Formula, Symmetry, Case, Method, Remark, Result
InZnAgMn, P4mm, "-2.25% [110] uniaxial strain, lateral dimensions fixed", r²SCAN, -, mean magnitude of the group velocity on the Fermi surface 6.135 10⁵ m/s; max. atomic spin moment ms 3.714 Bohr magnetons; energy relative to the unstrained structure 4.069 meV per atom; applied uniaxial stress (σ > 0 for tension) -3.653 GPa
AuMoTiHf, P4mm, -, HSE, -, mean magnitude of the group velocity on the Fermi surface 4.415 10⁵ m/s
BaLa, P-3m1, -, r²SCAN, doubtful, mean magnitude of the group velocity on the Fermi surface 2.176 10⁵ m/s
Ca3Cd, Pm-3m, -, r²SCAN, doubtful, mean magnitude of the group velocity on the Fermi surface 3.259 10⁵ m/s
InLa₂Ge, P4/mmm, -, HSE, doubtful, mean magnitude of the group velocity on the Fermi surface 5.292 10⁵ m/s
CdZnPtRh, Pmmm, constrained to the RhPtZnIn lattice, r²SCAN, doubtful, mean magnitude of the group velocity on the Fermi surface 5.825 10⁵ m/s
TaZnSi2, P4/mmm, on the lattice of TaZnAl2, HSE, doubtful, mean magnitude of the group velocity on the Fermi surface 6.216 10⁵ m/s
CsCl-type PdMn, -, ε_biax = -2% in the (110) plane, r²SCAN, not the ground state; doubtful, mean magnitude of the group velocity on the Fermi surface 6.009 10⁵ m/s; energy relative to the unstrained structure 5.866 meV per atom